First-principles data

## the reaction CH3CH2I* → C2H5* + I* on Rh(111) precovered with 9.9 F per nm², 1.01 nm² cell
harmonic transition-state theory on rev-vdW-DF2 results
remark: this method missed its lab check on clean surfaces' barriers; any barrier to entering the layer is left out
log10 of the reaction probability per collision from the gas (300 °C, if the layer doesn't block it): 0.0